Calculated properties

1. PbSc2O4 (Cmcm): r2SCAN+rVV10 total magnetic moment per atom 0.00 μB per atom
2. scheelite-type AgTcO4: r2SCAN+rVV10 total magnetic moment per atom 0.00 μB per atom
3. Al3BO6 (P1): r²SCAN total magnetic moment per atom 0.00 μB per atom
4. Ba3Fe4MoO12 (C2): r2SCAN+U total magnetic moment per atom 0.00 μB per atom
5. (Cl2O)(Cl2)2·H2O (P21): r2SCAN+D4 total magnetic moment per atom 0.00 μB per atom
6. TbAuSi (P63/mmc): PBE (remark: 4f moments left out) total magnetic moment per atom 0.00 μB per atom
7. VNiPt (Imm2): r²SCAN total magnetic moment per atom 0.00 μB per atom
8. AgGaTe2 (I-42d): r2SCAN+rVV10 total magnetic moment per atom 0.00 μB per atom
9. SrPt2Si2 (I4/mmm): r²SCAN total magnetic moment per atom 0.00 μB per atom
10. SrSnF6 (R-3): r2SCAN+rVV10 total magnetic moment per atom 0.00 μB per atom
11. KMn4AsTe3 (I4mm): r2SCAN+rVV10 total magnetic moment per atom 0.00 μB per atom
12. Cr3Co3GaAs2 (P-62m): PBE total magnetic moment per atom 0.00 μB per atom
13. KLiCd3O4 (Cm): r²SCAN total magnetic moment per atom 0.00 μB per atom
14. LiGdO2 (P21/c): HSE06 total magnetic moment per atom 0.00 μB per atom
15. InSb (R-3m): r2SCAN+rVV10 total magnetic moment per atom 0.00 μB per atom
16. ordered Na0.875Li0.125 (Fm-3m): r²SCAN total magnetic moment per atom 0.00 μB per atom